r²SCAN gives Au2Ni4Si7 (space group C2/m, #12) a calculated bandgap of 0.00 eV.
r²SCAN gives Pd5Fe3 (space group Cmmm, #65) a ρ_calc of 10.32 g/cm³, an energy relative to competing phases of 19 meV/atom, an atomisation energy per atom of 4.45 eV atom⁻¹ and a density of states at the Fermi level of 0.61 per eV per atom.
r2SCAN+U gives Cr2Fe5Li5O12 (space group C2, #5) (remark: without LO-TO splitting) a maximum zone-center phonon frequency (no LO-TO splitting) of 640 cm-1.
r²SCAN predicts that In3Se2S2(10-1) (space group C2/m, #12) has a surface formation energy of 0.26 J/m².
r2SCAN+rVV10 predicts that ZnTe (space group F-43m, #216) has a minimum optical phonon frequency at q = 0 of 181 cm-1 and a max. Gamma-point phonon frequency (incl. LO/TO splitting) of 208 cm-1.
r²SCAN gives scheelite-type TcNaO4 (space group I41/a, #88) an ε∞ (r2SCAN) of 3.07.
HSEsol gives HgMg2Se3 (space group Cc, #9) an average volume per atom of 26.6 Å^3/atom.
r²SCAN predicts that SnAg6Mg (space group P4/mmm, #123) has a K0 of 89 GPa.
DD-RSH-CAM with spin-orbit coupling gives alpha-Al2SrO4 a calculated DD-RSH-CAM minimum direct gap minus fundamental gap of 0.09 eV.
HSE06 predicts that AlMg2CuTe4 (space group I-42m, #121) has a calculated direct band gap of 2.50 eV and a calculated fundamental gap including spin–orbit effects of 2.28 eV.
r²SCAN gives InCu2S3 (space group Fdd2, #43) an average volume per atom of 19.8 Å^3/atom.
HSE06 gives ordered Ge0.5Si0.5O2 (space group C2221, #20) a calculated bandgap of 6.43 eV.
PBEsol gives CuHfSiAs(113) (space group P4/nmm, #129) a surface formation energy of 1.58 J/m².
HSE06 predicts that Ba2LuBiO6 (space group R-3) has a calculated bandgap of 3.38 eV.
r2SCAN+rVV10 predicts that LiClO4(011) (space group Cmcm, #63) has a surface formation energy of 0.30 J/m².
r²SCAN predicts that rhombohedral TiBaO3 has a ΔHf of -3.41 eV atom⁻¹. Measurements on TiBaO3 (P4mm) find a formation enthalpy of -1659.8 kJ/mol (298 K).
r²SCAN gives Sc2SrO4(130) (space group Cmcm, #63) a valence band maximum below the vacuum level of 4.66 eV.
HSE06 predicts that V3YO9 (space group P21/m, #11) has a calculated direct band gap of 4.17 eV, a ρ_calc of 3.97 g/cm³ and an energy relative to competing phases of 66 meV/atom.
r²SCAN gives Sr7Au3 (space group P63mc) a ΔHf of -0.54 eV atom⁻¹.
harmonic phonons in HSE06 (as a correction to r2SCAN's) predicts that Li2HfS3 (space group C2/m) has a mean phonon wavenumber at the HSE06 level of 212 cm-1, a vibrational zero-point energy (ZPE) with the HSE06 hybrid functional of 39.4 meV/atom, a wavenumber of the softest cell-doubling phonon with the HSE06 hybrid functional (negative when imaginary) of 42 cm-1, a maximum phonon frequency (HSE06) of 395 cm-1, a per-axis RMS thermal displacement of Li atoms at 0 K from HSE06 of 0.1091 Å and a ⟨F⟩_Li (HSE06) of 21.4 N/m.
r2SCANh predicts that HgCu2SiS4 (space group Pmn21, #31) has a static k value of 11.4.
r²SCAN predicts that Ni2Ca5P (space group I4/mcm, #140) has a ΔHf of -0.40 eV atom⁻¹.
r2SCAN+rVV10 predicts that Bi2Ti2SrO (space group P4/mmm, #123) has an average volume per atom of 22.8 Å^3/atom.
r2SCAN+rVV10 predicts that SnTl2TeSe4(110) (space group I4/mcm, #140) (remark: may be polar) has a surface formation energy of 0.46 J/m².